Simulation summary

DFT (r2SCAN) gives the MnFeB (001) surface [C2/m, no. 12] an electron work function of 3.87 eV.
DFT (r2SCAN) predicts that the Nb8In (210) surface [I4/mmm, no. 139] has an electron work function of 3.92 eV.
DFT (r2SCAN) gives the (105) surface of CaIr2Ge2 [I4/mmm] an electron work function of 3.68 eV.
r2SCAN+rVV10 predicts that the CaZn2Ge2 (112) surface [I4/mmm, no. 139] has an electron work function of 4.22 eV.
DFT (r2SCAN) predicts that the V3Mn3Si2 (01-12) surface [R32, no. 155] has an electron work function of 4.48 eV.
DFT (r2SCAN) gives the AcHg2O (102) surface [P4/nmm, no. 129] an electron work function of 3.15 eV.
DFT (r2SCAN) gives the (130) surface of Mn3As [Cmcm] an electron work function of 4.20 eV.
DFT (r2SCAN) gives the (20-1) surface of Y2Al2Ge3 [C2/m] an electron work function of 4.05 eV.
DFT (r2SCAN) predicts that the (10-11) surface of Ho3N2 [P-3m1] has an electron work function of 2.91 eV.
DFT (r2SCAN) predicts that the L12 YPt3 (111) surface has an electron work function of 4.34 eV.
r2SCAN+rVV10 gives the (101) surface of NaTl [Cmcm] an electron work function of 3.17 eV.
DFT (r2SCAN) predicts that the BaPd3Sn2 (10-10) surface [P6mm, no. 183] has an electron work function of 3.05 eV.
DFT (r2SCAN) predicts that the Ti5Ga3B (21-30) surface [P63/mcm, no. 193] has an electron work function of 4.62 eV.
DFT (r2SCAN) predicts that the Ba3Ag3Zn (010) surface [Cmcm, no. 63] has an electron work function of 2.05 eV.
DFT (r2SCAN) predicts that the Hf4SiN2 (110) surface [Cmcm, no. 63] has an electron work function of 2.99 eV.
DFT (r2SCAN) gives the V3BO6 (101) surface [Pnma, no. 62] an electron work function of 4.29 eV.
DFT (r2SCAN) gives the (114) surface of Sr2Pt4As3 [I-4m2] an electron work function of 3.95 eV.
DFT-PBEsol predicts that the (01-15) surface of Zr2NiAl3 [R-3m] (no spin) has an electron work function of 3.98 eV.
r2SCAN+rVV10 gives the shandite-type Rh3In2S2 (0001) surface an electron work function of 4.75 eV.
r2SCAN+rVV10 gives the Li2Pt2Sn (11-22) surface [P-3m1, no. 164] an electron work function of 3.52 eV.
DFT (r2SCAN) gives the InTe2 (011) surface [Cmcm, no. 63] an electron work function of 5.25 eV.
DFT (r2SCAN) predicts that the Y2Zr3Si4 (100) surface [P21/c, no. 14] has an electron work function of 4.53 eV.
DFT (r2SCAN) predicts that the (210) surface of Hf2TcAl [Fm-3m] has an electron work function of 3.89 eV.
r2SCAN+rVV10 predicts that the (112) surface of NdPdBi2 [P4/nmm] has an electron work function of 4.14 eV.